| compound | system | functional | remark | Fermi-referenced Mo 3d5/2 XPS binding energy calibrated to a single measured peak [eV] | binding energy offset of the molybdenum 3d5/2 photoemission peak from the substrate's own peak [eV] |
|---|---|---|---|---|---|
| Mo(110) with one threefold-site O atom per two top-layer Mo atoms (2×1 periodicity) | surface Mo atom (bonded to O and 10 Mo, and to 2 C of the adsorbate; 1.1 Å below the adsorbate-free surface's top heavy atom; one of 2 alike) beside intact adsorbed 3-hexyne, at a coverage of 0.89/nm² | PBEsol ΔSCF on r2SCAN+rVV10 geometries | its lab check passed, but had no case like this; a bond of the surface opens | 228.15 | 0.25 |